At the the Boltzmann equation for a metal (r²SCAN, scaled by Ziman's formula, with PBEsol's spin-orbit correction) level, HfZr2C2 in C2/c shows a phonon-limited resistivity at 77 K from the Ziman formula (r2SCAN, including any spin-orbit correction) of 3.02 μΩ-cm.